Formula; Space group; System; Method; Remark; Result
reaction Ru(EtCp)(dmpd)* → Ru(EtCp)* + dmpd* on Ru(10-15) precovered with 5.9 O per nm²; -; 1.69 nm² cell, dmpd: 2,4-dimethylpentadienyl; rev-vdW-DF2; "this method missed its lab check on clean surfaces' barriers; the barrier may be far too high, as the path may not begin at the reactant's lowest pose; the layer rearranges into a higher form than its reference, and a lower one may exist; the search may have missed a lower arrangement of the layer; the clean surface was searched harder than the layer"; energy of the transition state less that on the clean surface, both relative to the gas 1.62 eV
the reaction SiH3N(CH3)2* → N(CH3)2* + SiH3* on Si-terminated C54-TiSi2(111) precovered with 3.7 N(CH3)2 per nm²; -; 1.36 nm² cell; harmonic transition-state theory on optB88-vdW//rev-vdW-DF2; "the same calculation in rev-vdW-DF2 missed its lab check on clean surfaces' barriers; the layer rearranges into a higher form than its reference, and a lower one may exist; the barrier may be far too high, as the top wasn't joined to the reactant; no saddle, as the path falls straight to the products; may be too fast, as any rise to the separated fragments isn't counted"; log10 of the reaction probability per collision from the gas (300 °C, if the layer doesn't block it) -11.7
α-cristobalite SiO2(101) with 4.9 single silanols per nm²; -; "band of the Si-O stretch of O bonded to Mo and Si (mixed with the Mo-O stretch of O bonded to Mo and Si; one mode per cell) at the reacting site after the step O-MoOCl3* + NH3 → O-MoOCl2(NH2)* + HCl (earlier: MoOCl4 binds at O-H and loses Cl as HCl), 1.6 nm² cell"; r2SCAN+rVV10; the product may have lower forms; "mean length of the stretching bonds 1.622 Å; Cartesian force constant between the bond's two atoms (along the bond) 21.6 eV/Å²; share of the named motion in the band 48 %"
Ge; Fd-3m, cubic; ordered alloy with Al substituting for 1 of 16 Ge atoms, charge-neutral Ge15Al cell with F-43m symmetry, under [111] uniaxial tensile stress, remaining stresses zero; PBEsol; -; "true tensile stress (at 15% tensile strain) 13.1 GPa; true tensile stress (at 16.2% tensile strain) 13.4 GPa; true tensile stress (at 17.5% tensile strain) 13.7 GPa; true tensile stress (at 20% tensile strain) 13.5 GPa; true tensile stress (at 22.5% tensile strain) 13.1 GPa"
a single Al adatom on Au(111) under 1.5% of biaxial tension; -; -; transition-state theory on r2SCAN+rVV10; "not checked against measurements; the adatom is metastable, as it's lower once it enters or rearranges the surface; the prefactor is assumed, and may be tenfold off"; "rate per path of exchange with a surface atom (25 °C) 9.2e+09 s⁻¹; rate per path of exchange with a surface atom (100 °C) 3.2e+10 s⁻¹; rate per path of exchange with a surface atom (250 °C) 1.4e+11 s⁻¹"
bcc Mo bicrystal with Ru at its Σ3 (110) twist boundary; -; Mo substitutional site, 1.2 Å off the boundary plane, 1 solute/0.84 nm²; r²SCAN; this method missed its lab check; segregation energy from a substitutional site in bulk Mo (negative if bound) -0.42 eV
the gas-phase protolysis MoH2(EtCp)2 + HCl → MoH(EtCp)2Cl + H2; -; -; PBE0-D3(BJ)//ωB97X-D3(BJ); the same calculation in ωB97M-V missed its lab check on activation energies; activation enthalpy at 298 K (from separated reactants, singlet path) 102.7 kJ/mol
interstitial O in amorphous In2O3; -; at a site where it rests at charge 0 as a peroxide ion, with O bonded to In at 2.17 Å, In at 2.46 Å, In at 2.46 Å, and O bonded to In at 2.12 Å, In at 2.22 Å; HISS; "a learned potential made the glass; not checked against measurements, and a related check on crystals missed; a single hole may be bound too weakly; one site in one model; may include the glass's own relaxation; includes a lasting rearrangement of the glass"; "transition level below conduction band (0/-1) 0.90 eV; transition level above valence band (0/-1) 2.02 eV"
a-InGaZnO4 (cooling rate 3 K/ps); -; nearest metal to an H on metal at an O vacancy holding one H (charge +1); LAK on r2SCAN geometries; "such values missed their lab check; a learned potential made the glass; some sites include a lasting rearrangement of the glass"; "size of the quadrupole coupling C_Q of ⁷¹Ga (highest of 10 sites where that is Ga) 21.7 MHz; scatter (1σ) of the size of the quadrupole coupling C_Q of ⁷¹Ga (over 10 sites where that is Ga) 3.9 MHz"
Ir; Fm-3m, cubic; cleavage along a (111) plane doped with Rh at Ir sites, 3.91 Rh atoms/nm² (1 per 4 primitive surface cells), charge-neutral supercell, cleaved between atomic layers 2.22 Å apart; RPBE on rescaled r2SCAN geometries; the same calculation in r2SCAN missed its lab check; "change in the relaxed work of separation per Rh atom (its segregation energy from the crystal to the new surface, negative if it embrittles) -0.04 eV; relative change in the relaxed work of separation (from the pure crystal's) -0.5 %"
cubic diamond (C); -; substitutional Co atom, charge -2, spin 3/2, about Td symmetry, nucleus: Co with 4 C at 1.78 Å, part of the defect and with the most spin; HSE06; not checked against measurements; quadrupole coupling eQVzz/h of ⁵⁹Co 0.00 MHz
the reaction AlH(CH3)2* → AlH(CH3)* + CH3* on Al-terminated θ-CuAl2(001) precovered with 1.1 iPr-amd per nm²; -; 1.83 nm² cell, iPr-amd: N,N'-diisopropylacetamidinate; rev-vdW-DF2; -; "Al-C distance in the transition state (breaking bond) 2.62 Å; magnitude of the transition state's imaginary frequency (rigid slab) 95 cm-1; net Bader charge on the adsorbate in the transition state -0.55 e; zero-point correction to the forward barrier 0.00 eV"
reaction Hf(MeCp)* → Hf(cyclo[C(CH2)CHCHCHCH])* + H* on Hf/N-terminated HfN(100); -; -; harmonic transition-state theory on rev-vdW-DF2; "this method missed its lab check on barriers; the barrier may be too low, as DFT didn't follow the whole path"; "log10 of the forward rate constant in s⁻¹ (200 °C) 5.7; log10 of the forward rate constant in s⁻¹ (300 °C) 6.9; log10 of the forward rate constant in s⁻¹ (400 °C) 7.8; log10 of the backward rate constant in s⁻¹ (300 °C, per site at unit coverages) 3.2"
CoCl2(10-14); -; reaction Co(NMe2)* + Cl* + HNMe2(g) → Co(NMe2)2* + HCl(g) at a top Co atom (originally bonded to 5 Cl), cell area 1.49 nm²; rev-vdW-DF2//r2SCAN+rVV10; "not checked against measurements; its electronic state is in doubt"; reaction energy of the ligand's uptake 0.65 eV
Si(100)-(2×1), with one NH2 and one H on each dimer, and every NH2 on the same side of the row; -; reaction N-H* + SiH2(NEt2)2 → N-SiH2(NEt2)* + HNEt2 (first ligand exchange), 1.18 nm² cell; r2SCAN+rVV10; "this method missed its lab check on barriers; a higher saddle may lie on the way; crowded by its periodic images; the by-product is still bonded"; reverse barrier (from the adsorbed products) 0.44 eV
alpha-quartz GeO2; -; Al atom occupying a Ge lattice site adjacent to an Y atom occupying a Ge lattice site, in the q = 0 charge state; r²SCAN; such values missed their lab check; "initial-state O 1s binding-energy shift from the perfect crystal (one atom 3.1 Å from the defect's centre) -0.12 eV; initial-state O 1s binding-energy shift from the perfect crystal (one atom 3.2 Å from the defect's centre) -0.94 eV; initial-state O 1s binding-energy shift from the perfect crystal (one atom 3.8 Å from the defect's centre, the lower in value of 2 sorts there) -0.92 eV; initial-state O 1s binding-energy shift from the perfect crystal (one atom 3.8 Å from the defect's centre, the higher in value of 2 sorts there) 0.08 eV; initial-state O 1s binding-energy shift from the perfect crystal (one atom 3.9 Å from the defect's centre, the lower in value of 2 sorts there) 0.31 eV; initial-state O 1s binding-energy shift from the perfect crystal (one atom 3.9 Å from the defect's centre, the higher in value of 2 sorts there) 0.61 eV"
MFM capacitor at 0 V (ferroelectric: tetragonal P4mm PbZr0.5Ti0.5O3 (001), both electrodes: Ni (001)); -; 16 cation planes thick, ending in (Zr,Ti)O2 below and PbO above, ordered alloy, fcc Ni strained to fit the film, single domain; RPBE on r2SCAN+rVV10 geometries; "not checked against measurements; an interface reacted; carriers spilled into the film in r2SCAN+rVV10, so barriers and fields reflect a pinned band edge, not the interface"; difference between the polarities in the two interfaces' mean electron barrier (polarized up minus down) 0.73 eV
amorphous gallium-zinc oxide (1:2 Ga:Zn); -; "O atom (bonded to 1 Ga and 3 Zn; 3.69 Å from the defect) at an O vacancy (charge +2; the missing O was bonded to 4 Zn; nearest metals Zn at 2.4 Å, Zn at 2.5 Å, Zn at 2.7 Å, Zn at 2.8 Å and Zn at 3.2 Å)"; LAK on r2SCAN geometries; "such values missed their lab check; a learned potential made the glass"; quadrupole coupling C_Q of ¹⁷O 2.39 MHz
the transition state for diffusion of H into the Si/Ti-terminated TiSi(210) surface; -; axes b < c < a, the most weakly bound atom of an adsorbed layer of 10.3 H atoms/nm² (10 per cell), with the others left on the surface, between its most stable site up to 2.15 Å deep and that 2.15 to 4.3 Å deep; rev-vdW-DF2; the saddle leads to a state with another adatom moved; "largest displacement of a host atom (in the cell, from all its H atoms together) 0.22 Å; strain energy of the host lattice (in the cell, from all its H atoms together) 0.77 eV"
isolated Sn adatom at the A-type step (square microfacet) of Co(0001); -; -; transition-state theory on RPBE; "the same calculation in r2SCAN+rVV10 missed its lab check on barriers; only a scale, as the barrier is under 3 kT"; "rate per path of hopping on the terrace (25 °C) 2e+11 s⁻¹; rate per path of hopping on the terrace (100 °C) 2.5e+11 s⁻¹; rate per path of hopping on the terrace (250 °C) 3.4e+11 s⁻¹; rate per path of hopping on the terrace (400 °C) 3.9e+11 s⁻¹"
HfS2 (P-3m1) with Re on 2.08% of the Hf sites (3.1×10²⁰ cm⁻³); -; bulk layered crystal, periodic array of neutral dopants, at the undoped r2SCAN+rVV10 lattice, no spin-orbit coupling; LAK on r2SCAN+rVV10 geometries; "not checked against measurements; one dopant per cell can't show mixed charge states"; number of free carriers per dopant in the host's bands 0.00
amorphous indium-gallium oxide (3:1 In:Ga); -; "In atom (bonded to 5 O; 3.28 Å from the defect) at an O vacancy holding one H (charge +1; as H on metal; the missing O was bonded to 4 In; nearest metals In at 2.0 Å, In at 2.2 Å, In at 2.4 Å, In at 2.6 Å and In at 3.3 Å)"; r²SCAN; "not checked against measurements; a learned potential made the glass; without the cell's charged background, about 0.2 eV higher per unit of positive charge; with the core hole its sign may differ"; "initial-state In 1s binding-energy shift (relative to its element's mean in the defect-free film) 0.34 eV; initial-state In 1s binding-energy shift (relative to the same atom without the defect) 0.16 eV"
Ge-Ge bond cleavage in Ge(GeH3)(OH)2-GeH3 (a cluster model of germanium) by HF2⁻ in aqueous solution; -; associative pathway, 6 additional explicit waters, etchant concentration 1 mol/L; r2SCAN-D4/SMD//B3LYP-D4; "this method missed its lab check; ωB97M-V's barriers for Ge and SiGe are far above those from measured etch rates"; "Gibbs energy barrier at 25 °C (largest rise from the reactants or any minimum reached first) 114.9 kJ/mol; log10 of the Eyring rate per bond in s⁻¹ (25 °C, 1 mol/L of etchant) -7.3"
amorphous Zr2Al2O7 with one added Y atom; -; midgap Fermi level; DD-PBE0 on r2SCAN geometries; "not checked against measurements; a learned potential made the glass"; most stable charge state 3 e